DFT results

## a-InGaZnO (In:Ga:Zn = 2:1:3), O atom (bonded to 2 In and 1 Ga; 2.83 Å from the defect) at an O vacancy with two H 3.6 and 3.9 Å away (charge +2; as one H on metal and a hydroxyl; the missing O was bonded to 1 In and 3 Zn; the metals nearest to the vacant site are Zn at 1.7 Å, Zn at 2.2 Å, Zn at 2.2 Å, In at 2.5 Å and Zn at 3.0 Å)
r2SCAN meta-GGA results
remark: such values missed their lab check; a learned potential made the glass
¹⁷O C_Q: 2.99 MHz
quadrupolar asymmetry parameter η_Q: 0.69